Task: estimate the DFT-r2SCAN result for cubic Ti$_3$ZnN (space group Pm$\bar{3}$m, #221).
Answer: mean Bader effective charge Q$_B$ of Ti 1.22 e, mean Bader effective charge Q$_B$ of Zn -1.56 e and mean Bader effective charge Q$_B$ of N -2.10 e

Task: estimate the DFT-r2SCAN result for orthorhombic La$_2$ZnSi (space group Imm2, #44).
Answer: mean Bader effective charge Q$_B$ of La 1.09 e, mean Bader effective charge Q$_B$ of Zn -0.84 e and mean Bader effective charge Q$_B$ of Si -1.34 e

Task: estimate the DFT-r2SCAN result for orthorhombic LuCu$_2$ (space group Imma, #74).
Answer: mean Bader effective charge Q$_B$ of Lu 1.57 e and mean Bader effective charge Q$_B$ of Cu -0.79 e

Task: estimate the DFT-r2SCAN result for monoclinic Pd$_6$PtIn (space group C2/m, #12).
Answer: mean Bader effective charge Q$_B$ of Pd -0.11 e, mean Bader effective charge Q$_B$ of Pt -0.24 e and mean Bader effective charge Q$_B$ of In 0.87 e

Task: estimate the DFT-r2SCAN result for cubic UCr$_2$Al$_{20}$ (space group Fd$\bar{3}$m, #227).
Answer: mean Bader effective charge Q$_B$ of U 0.88 e, mean Bader effective charge Q$_B$ of Cr -1.63 e and mean Bader effective charge Q$_B$ of Al 0.12 e

Task: estimate the DFT-r2SCAN result for tetragonal YRhGa$_5$ (space group P4/mmm, #123).
Answer: mean Bader effective charge Q$_B$ of Y 1.51 e, mean Bader effective charge Q$_B$ of Rh -1.08 e and mean Bader effective charge Q$_B$ of Ga -0.09 e

Task: estimate the r²SCAN+U result for orthorhombic TiF$_3$ (space group Cmmm, #65).
Answer: mean Bader effective charge Q$_B$ of Ti 2.26 e and mean Bader effective charge Q$_B$ of F -0.75 e

Task: estimate the r²SCAN+rVV10 result for Hg3NbF6 (space group P-31m).
Answer: mean Bader effective charge Q$_B$ of Hg 0.31 e, mean Bader effective charge Q$_B$ of Nb 3.15 e and mean Bader effective charge Q$_B$ of F -0.68 e

Q: What does DFT-r2SCAN give for Pb4MgTiNb2O12 (space group Pmm2)?
A: The mean Bader effective charge Q$_B$ of Pb is 1.42 e, the mean Bader effective charge Q$_B$ of Mg is 1.77 e, the mean Bader effective charge Q$_B$ of Ti is 2.32 e, the mean Bader effective charge Q$_B$ of Nb is 2.82 e and the mean Bader effective charge Q$_B$ of O is -1.28 e.

Q: What does DFT-r2SCAN give for La5Ga2 (space group Ibam)?
A: The mean Bader effective charge Q$_B$ of La is 0.69 e and the mean Bader effective charge Q$_B$ of Ga is -1.72 e.

Q: What does r²SCAN+rVV10 give for orthorhombic K$_2$SrMgSb$_2$ (space group Pmc2$_1$, #26)?
A: The mean Bader effective charge Q$_B$ of K is 0.72 e, the mean Bader effective charge Q$_B$ of Sr is 1.39 e, the mean Bader effective charge Q$_B$ of Mg is 1.48 e and the mean Bader effective charge Q$_B$ of Sb is -2.16 e.

Task: estimate the r²SCAN+U result for monoclinic V$_2$O$_4$F (space group Cc, #9).
Answer: mean Bader effective charge Q$_B$ of V 2.28 e, mean Bader effective charge Q$_B$ of O -0.97 e and mean Bader effective charge Q$_B$ of F -0.68 e

Task: estimate the DFT-r2SCAN result for rhombohedral Y$_3$Ni$_8$Ag (space group R3m, #160).
Answer: mean Bader effective charge Q$_B$ of Y 1.56 e, mean Bader effective charge Q$_B$ of Ni -0.54 e and mean Bader effective charge Q$_B$ of Ag -0.36 e

Task: estimate the DFT-r2SCAN result for MnPd6Zn3 (space group P21/m).
Answer: mean Bader effective charge Q$_B$ of Mn 0.89 e, mean Bader effective charge Q$_B$ of Pd -0.40 e and mean Bader effective charge Q$_B$ of Zn 0.50 e

Q: What does DFT-r2SCAN give for orthorhombic BaAu$_{10}$Bi (space group Pmmm, #47)?
A: The mean Bader effective charge Q$_B$ of Ba is 1.42 e, the mean Bader effective charge Q$_B$ of Au is -0.20 e and the mean Bader effective charge Q$_B$ of Bi is 0.60 e.

Task: estimate the DFT-r2SCAN result for Zr2Ta2Ru (space group I4/mmm).
Answer: mean Bader effective charge Q$_B$ of Zr 1.23 e, mean Bader effective charge Q$_B$ of Ta -0.40 e and mean Bader effective charge Q$_B$ of Ru -1.67 e

Task: estimate the r²SCAN+rVV10 result for triclinic C$_{11}$H$_{14}$BrNO$_2$ (space group P$\bar{1}$, #2).
Answer: mean Bader effective charge Q$_B$ of C 0.20 e, mean Bader effective charge Q$_B$ of H 0.12 e, mean Bader effective charge Q$_B$ of O -1.23 e, mean Bader effective charge Q$_B$ of N -1.28 e and mean Bader effective charge Q$_B$ of Br -0.09 e

Task: estimate the DFT-r2SCAN result for orthorhombic Y$_2$Au$_5$Al$_3$ (space group Cmc2$_1$, #36).
Answer: mean Bader effective charge Q$_B$ of Y 1.76 e, mean Bader effective charge Q$_B$ of Au -1.67 e and mean Bader effective charge Q$_B$ of Al 1.60 e

Task: estimate the DFT-r2SCAN result for Ti3InB (space group Pm-3m).
Answer: mean Bader effective charge Q$_B$ of Ti 1.27 e, mean Bader effective charge Q$_B$ of In -1.45 e and mean Bader effective charge Q$_B$ of B -2.36 e

Q: What does r²SCAN+rVV10 give for monoclinic TlPbGeTe$_3$ (space group P2$_1$/m, #11)?
A: The mean Bader effective charge Q$_B$ of Tl is 0.47 e, the mean Bader effective charge Q$_B$ of Pb is 0.72 e, the mean Bader effective charge Q$_B$ of Ge is 0.34 e and the mean Bader effective charge Q$_B$ of Te is -0.51 e.

Task: estimate the DFT-r2SCAN result for Y6NiPt (space group Pmc21).
Answer: mean Bader effective charge Q$_B$ of Y 0.94 e, mean Bader effective charge Q$_B$ of Ni -2.67 e and mean Bader effective charge Q$_B$ of Pt -2.99 e

Task: estimate the r²SCAN+U result for cubic Ba$_2$CoTeO$_6$ (space group Fm$\bar{3}$m, #225).
Answer: mean Bader effective charge Q$_B$ of Ba 1.60 e, mean Bader effective charge Q$_B$ of Co 1.47 e, mean Bader effective charge Q$_B$ of Te 3.37 e and mean Bader effective charge Q$_B$ of O -1.34 e

Q: What does DFT-r2SCAN give for tetragonal Sr$_2$Pt$_4$GaSb$_3$ (space group P$\bar{4}$m2, #115)?
A: The mean Bader effective charge Q$_B$ of Sr is 1.44 e, the mean Bader effective charge Q$_B$ of Pt is -1.10 e, the mean Bader effective charge Q$_B$ of Ga is 0.47 e and the mean Bader effective charge Q$_B$ of Sb is 0.35 e.

Task: estimate the DFT-r2SCAN result for cubic YNiPdSn (space group F$\bar{4}$3m, #216).
Answer: mean Bader effective charge Q$_B$ of Y 1.65 e, mean Bader effective charge Q$_B$ of Ni -0.59 e, mean Bader effective charge Q$_B$ of Pd -0.94 e and mean Bader effective charge Q$_B$ of Sn -0.12 e

Q: What does DFT-r2SCAN give for Hf3Zr3NbN8 (space group R-3m)?
A: The mean Bader effective charge Q$_B$ of Hf is 2.21 e, the mean Bader effective charge Q$_B$ of Zr is 2.05 e, the mean Bader effective charge Q$_B$ of Nb is 2.11 e and the mean Bader effective charge Q$_B$ of N is -1.86 e.

Q: What does DFT-r2SCAN give for orthorhombic Zr$_6$AlSe$_2$ (space group Pnnm, #58)?
A: The mean Bader effective charge Q$_B$ of Zr is 0.77 e, the mean Bader effective charge Q$_B$ of Al is -1.50 e and the mean Bader effective charge Q$_B$ of Se is -1.56 e.

Q: What does DFT-r2SCAN give for tetragonal CaRh$_2$Zn$_2$B (space group P4/mmm, #123)?
A: The mean Bader effective charge Q$_B$ of Ca is 1.42 e, the mean Bader effective charge Q$_B$ of Rh is -0.58 e, the mean Bader effective charge Q$_B$ of Zn is -0.05 e and the mean Bader effective charge Q$_B$ of B is -0.18 e.

Q: What does DFT-r2SCAN give for hexagonal ScZrIn (space group P6$_3$/mmc, #194)?
A: The mean Bader effective charge Q$_B$ of Sc is 1.33 e, the mean Bader effective charge Q$_B$ of Zr is 0.52 e and the mean Bader effective charge Q$_B$ of In is -1.85 e.

Task: estimate the DFT-r2SCAN result for rhombohedral Sr$_2$CaAg$_9$ (space group R$\bar{3}$m, #166).
Answer: mean Bader effective charge Q$_B$ of Sr 1.31 e, mean Bader effective charge Q$_B$ of Ca 1.45 e and mean Bader effective charge Q$_B$ of Ag -0.45 e

Q: What does DFT-r2SCAN give for orthorhombic CoNiGa$_2$ (space group Cmcm, #63)?
A: The mean Bader effective charge Q$_B$ of Co is -0.26 e, the mean Bader effective charge Q$_B$ of Ni is -0.37 e and the mean Bader effective charge Q$_B$ of Ga is 0.32 e.

Task: estimate the DFT-r2SCAN result for monoclinic BaSrMg$_2$ (space group Cm, #8).
Answer: mean Bader effective charge Q$_B$ of Ba 0.81 e, mean Bader effective charge Q$_B$ of Sr 1.10 e and mean Bader effective charge Q$_B$ of Mg -0.95 e

Task: estimate the DFT-r2SCAN result for rhombohedral LaNiRhZn (space group R3m, #160).
Answer: mean Bader effective charge Q$_B$ of La 1.45 e, mean Bader effective charge Q$_B$ of Ni -0.45 e, mean Bader effective charge Q$_B$ of Rh -1.00 e and mean Bader effective charge Q$_B$ of Zn 0.01 e